DFT results

Task: estimate the PET-OMAD-S (machine-learned potential) result for ZrTa₂N₃ (P-3m1).
Answer: shear modulus (Hill average) 111.3 GPa, Young's modulus (Hill average) 295.8 GPa, elastic constant C11 430.3 GPa, elastic constant C12 183.8 GPa, elastic constant C13 255.1 GPa and elastic constant C33 353.3 GPa

Q: What does PBE give for K₄SnTe₄ (P-43m)?
A: The bulk modulus is 13 GPa.